## InGaZnO$_{4}$ (amorphous, low density, 5.53 g/cm³), O atom (bonded to 2 Ga and 1 Zn; 2.88 Å from the defect) at an O vacancy holding one H (charge +1; as H on metal; the missing O was bonded to 1 Ga and 2 Zn; nearest metals Zn at 2.1 Å, Ga at 2.2 Å, Zn at 2.5 Å, Zn at 3.3 Å and Ga at 3.8 Å)
r2SCAN results
remark: not checked against measurements; a learned potential made the glass; includes a lasting rearrangement of the glass; without the cell's charged background, about 0.2 eV higher per unit of positive charge; with the core hole its sign may differ
initial-state O 1s binding energy relative to the average for oxygen in the defect-free film: -0.37 eV
initial-state O 1s core-level shift (CLS) from the same atom's binding energy in the pristine structure: -0.11 eV